| Crystal | Space group | Theory | Lowest zone-center optical phonon frequency (negative if imaginary) [cm^-1] |
|---|---|---|---|
| Ag1 Cu2 Sn1 | No. 38 | DFT-PBEsol | 50.17 |